Computed values

Within PET-MAD-S 1.6+D3(BJ) (machine-learned potential), Hf4TiS5Se5 in P3m1, no. 156 (under biaxial strain of +2% in the (0001) plane, other dimensions fixed) is found to have an E(ε) − E(0) of 8.609 meV atom⁻¹ and a mean in-plane stress (negative in compression) of 2.837 GPa.

Cu7Cd in Fm-3m (-0.75% uniaxial strain along [001]) was studied in DFT-r2SCAN, where its ρ_calc equals 9.205 g/cm³, its mean nearest-neighbor separation equals 2.605 Å, its shortest Cd–neighbor distance in the first coordination shell equals 2.605 Å, its longest center-to-vertex distance in the Cd coordination polyhedron equals 2.619 Å and its mean ε_trans equals 0.324 %.

Within TASK, MoCl6 in P-31m, no. 162 (at p = 0.5 GPa) is found to have a hole effective mass m_h* harmonically averaged over directions of 2.330 m_e.

Within MS2, CSi5 in C222 (remark: doubtful: it includes the strain energy of another functional's geometry) is found to have a formation energy per atom of 0.20 eV per atom.

Within DFT (LDA), Cr2InTaO6 in R3 (remark: doubtful: it includes the strain energy of another functional's geometry) is found to have a formation energy per atom of -2.11 eV per atom.

Within PBEsol+D3(BJ), MgIn2P2 in P63/mmc is found to have a N(E) within ~0.2 eV of E_F of 0.060 states/eV per atom.

Within SevenNet-l3i5 (machine-learned potential), BaSrHgGe in P4/nmm, no. 129 is found to have a mean atomic volume of 33.3 Å³ per atom.

Within DFT-r2SCAN, B7NP6 in I-4m2, no. 119 is found to have an electron band mass of 0.34 m_e.

Within DFT (LDA), Ti2SiAsTe2 in P-4m2, no. 115 is found to have a N(E) within ~0.2 eV of E_F of 0.368 states/eV per atom.

Co5PdPt2 in R3m, no. 160 was studied in EAM (force field), where its lowest optical-branch frequency at the BZ center (negative for an imaginary mode) equals 40.25 cm^-1.

Within optB86b-vdW, ReNi4 in I4/m, no. 87 is found to have a N(E) within ~0.2 eV of E_F of 0.709 states/eV per atom.

Within DFT-PBEsol, KTiSe2 in C2/c, no. 15 (at the lattice parameters of RbTiSe2) is found to have a largest on-site spin moment of 0.816 μ_B.

Ta3CrAl2C2 in P3m1, no. 156 was studied in HISS, where its calculated VBM–CBM gap equals 0.00 eV.

MoFe2Pt3 in P4/mmm, no. 123 (-2.4% equibiaxial strain in (001)) was studied in DFT-PBEsol, where its N(E) within ~0.2 eV of E_F equals 0.703 states/eV per atom, its spin polarization near the Fermi level equals -4.82 %, its largest on-site spin moment equals 2.801 μ_B and its mean in-plane stress (negative in compression) equals -11.25 GPa.

Within DFT-r2SCAN, Na2PtS2 in Immm, no. 71 (uniaxial strain ε = -0.8% along [010]) is found to have a mean atomic volume of 19.7 Å³ per atom.

Within GFN1-xTB (tight binding), Pt2Se3 in R-3m, no. 166 (-1% equibiaxial strain in (0001)) is found to have a N(E) within ~0.2 eV of E_F of 0.310 states/eV per atom.

CaAu2GeS2Se2 in C2, no. 5 (+2.4% equibiaxial strain in (100)) was studied in HSE06+D3, where its mean atomic volume equals 25.5 Å³ per atom.

Ti2NiCd5 in I4/mmm was studied in DFT-PBEsol, where its lowest optical-branch frequency at the BZ center (negative for an imaginary mode) equals 83.53 cm^-1.

Rh3Zn2Bi in P-3m1, no. 164 was studied in PET-OMAD-S (machine-learned potential), where its formation energy per atom equals -0.25 eV per atom.

Ni9ZnGa2 in P4/mmm was studied in DFT-PBEsol, where its lattice parameter a equals 3.528 Å, its lattice constant c equals 10.57 Å, its ρ_calc equals 9.248 g/cm³ and its mean nearest-neighbor separation equals 2.490 Å.

Within SevenNet-0 (machine-learned potential), Co5NiCu4 in P3m1, no. 156 is found to have a bulk modulus B of 167 GPa.

Within HSE12s, Ti4NbW3Cu4 in Amm2, no. 38 is found to have a N(E) within ~0.4 eV of E_F of 0.540 states/eV per atom.

Within MACE-MPA-0 (machine-learned potential), Co2NiGeSi2 in P4/mmm, no. 123 is found to have a mean atomic volume of 11.3 Å³ per atom.

Nb2NiAl3 in P63/mmc was studied in WC (remark: doubtful: it includes the strain energy of another functional's geometry), where its formation energy per atom equals -0.52 eV per atom.